First-principles data

crystal, symmetry, method, net spin moment [μ_B/atom]
orthorhombic Fe7MnBi4BaK3O20, "Pmm2, #25", r²SCAN, 0.00
monoclinic RuAg3Cl6, "C2/m, #12", r2SCAN+rVV10, 0.00
hexagonal ordered Zr0.5Ti0.5O, "P-6, #174", r²SCAN, 0.00
Cr3B2, P4/mbm, r²SCAN, 0.07
orthorhombic ZrTa2O8, "F222, #22", r²SCAN, 0.00
orthorhombic Bi3Cu, "Pmna, #53", r2SCAN+rVV10, 0.00
trigonal Rh3Fe2Si, "P-3m1, #164", r²SCAN, 1.37
SrO2, I4/mmm, r²SCAN, 0.00